Computed values

formula	space group	case	theory	remark	result
4H-SiC	P63mc	vacancy on the silicon sublattice next to a fluorine interstitial (V(Si)–F(i)), at the k site of Si, total magnetic moment 1 μ_B for q = -2 and 0 μ_B for q = -3	HSE	such values missed their lab check	free-to-bound emission linewidth at 0 K (hole capture in charge state -3) 0.34 eV
a-In-Ga-O (cation ratio In:Ga = 1:5)	-	Ga atom (bonded to 5 O at 1.87 to 2.13 Å), quenched sample no. 3, free of defects	r2SCAN with semicore states	such values missed their lab check; a learned potential made the glass	nuclear quadrupole coupling constant C_Q of ⁷¹Ga -19.0 MHz
antipolar orthorhombic (Pbca) Hf0.5Zr0.5O2 with Ba on 3.12% of the cation sites and compensating vacancies on 1.56% of the O sites	-	clamped to the polar phase's (001) plane at 0% biaxial strain, in its own lowest orientation, one quasi-random Zr16Hf15BaO63 cell	r2SCAN+rVV10	not checked against measurements	ΔE vs. polar Pca21 film -16.1 meV per formula unit
NiSi2	Fm-3m	Ge on Si's site near Si on Ni's site	RPBE	not checked against measurements; the real crystal may never be dilute in its defects	formation energy relative to the Ge_Ni substitution -0.58 eV
first transition state in the aqueous oxidation of the Si-Si bond of SiH(SiH3)F-SiH3 (a cluster model of silicon) by H2O2 with HF	-	3 further explicit waters, etchant at 1 mol/L, its parts already together, multistep oxidation; at this point: Si-O forms and H transfer	ωB97M-V/SMD//B3LYP-D4	-	Si-Si Wiberg bond order (bond to the leaving group) 0.97; IAO charge on the central Si atom 0.72 e; charge of the departing Si atom in the intrinsic atomic orbital basis 0.37 e; Wiberg index of the developing Si···O bond 0.15
non-crystalline SiO2 bearing 4.1 surface OH groups per nm²	-	reaction O-H* + O-Ta(NtBu)(NMe2)2* → (O)2Ta(NtBu)(NMe2)* + HNMe2 (later ligand exchange; following O-H* + Ta(NtBu)(NMe2)3 → O-Ta(NtBu)(NMe2)2* + HNMe2; the grafted Ta is bonded to one O of the surface), A_cell = 1.45 nm²	RPBE//r2SCAN+rVV10	r2SCAN+rVV10 missed its lab check on barriers; may be largely strain; one patch of a glass that a learned potential made	Ea 0.25 eV; activation barrier for the reverse reaction, starting from the adsorbed products 0.60 eV; overall activation energy (maximum energy increase from any state to any later state, including desorption) 0.25 eV
a shorted capacitor of polar (Pca21) Hf0.5Zr0.5O2 (001) between Hf(0001) electrodes	-	8 cation planes thick, ordered alloy, hcp Hf strained to fit the film, abrupt single-domain model, polarization counted from cubic fluorite, polarized from bottom to top, with one O moved from the film's outermost layer into the electrode at the top interface, one per 79 Å², neutral cell	spin-polarized r2SCAN+rVV10 on geometries relaxed without spin	the same calculation in r2SCAN+rVV10 missed its lab check; the electrode is strained by up to 5.1%	energy cost of moving the O atom from the film into the electrode -0.48 eV
the reaction Ni(EtCp)* → Ni* + (EtCp)* on Al-terminated NiAl(100)	-	-	harmonic transition-state theory on r2SCAN+rVV10//rev-vdW-DF2	the same calculation in rev-vdW-DF2 missed its lab check on barriers	log₁₀ of the forward rate constant kf (s⁻¹) at 200 °C -5.6; log₁₀ of the forward rate constant kf (s⁻¹) at 300 °C -2.5; log₁₀ of the forward rate constant kf (s⁻¹) at 400 °C -0.4; log10(k_rev/s⁻¹) at 300 °C, per site at unit coverages -0.1
the reaction Si2Cl6* → SiCl2SiCl3* + Cl* on Co/Si-terminated CoSi(100) precovered with 13.7 Si per nm²	-	1.17 nm² cell	harmonic transition-state theory on r2SCAN+rVV10//rev-vdW-DF2	the same calculation in rev-vdW-DF2 missed its lab check on clean surfaces' barriers; the slab's lower magnetic state isn't used; may be too fast, as any rise to the separated fragments isn't counted	log₁₀ of the forward rate constant kf (s⁻¹) at 200 °C 7.2; log₁₀ of the forward rate constant kf (s⁻¹) at 300 °C 8.1; log₁₀ of the forward rate constant kf (s⁻¹) at 400 °C 8.7; log10 of the fraction of gas-phase collisions with the surface that lead to reaction at 300 °C -3.9
Ru(0001) with a quarter monolayer of atomic oxygen adsorbed at hcp hollows in a (2×2) arrangement	-	C atom (bonded to 3 H and C) of intact adsorbed BuPO3H2, adsorbate coverage of 0.57 per nm²	r2SCAN ΔSCF on r2SCAN+rVV10 geometries	its lab check passed, but had no case like this	C 1s BE (vs. EF, one-point calibration to experiment) 284.15 eV
the aqueous cleavage of the Si-O bond of Si(CF3)(OH)2-OSiH3 (a cluster model of a low-k film or a silane's monolayer) by H3PO4	-	3 further explicit waters, etchant at 1 mol/L, associative path	r2SCAN-D4/SMD//B3LYP-D4	this method missed its lab check	Gibbs free energy of the reactant complex relative to the separated reactants at 25 °C 13.5 kJ mol⁻¹; activation free energy from the separated reactants to the first transition state (Si–O bond formation) at 25 °C 27.4 kJ mol⁻¹; ΔG(INT1, adduct) at 25 °C relative to separated reactants 19.2 kJ mol⁻¹; G(INT2, adduct) − G(separated reactants) at 25 °C 33.4 kJ mol⁻¹; Gibbs free energy change from the isolated reactants to transition state 3 (silicon–oxygen bond scission) at 25 °C 46.6 kJ mol⁻¹; ΔG of the product complex vs. separated reactants (25 °C) 18.1 kJ mol⁻¹
SiO2 on Si(001) (model 2)	-	Si dangling bond (backed by three Si, a centre of the Pb family) near the interface, 1.1 Å into the Si from interface 1, total charge -1, reaction: Si-H → H in one of that atom's back bonds	HISS	one path at one site in one model; a carrier stays in the bands, so the reacting atoms have another charge; the same calculation in HSE06 missed its lab check	Ea,fwd 1.86 eV; barrier height for the reverse reaction 0.29 eV; ΔE_rxn 1.57 eV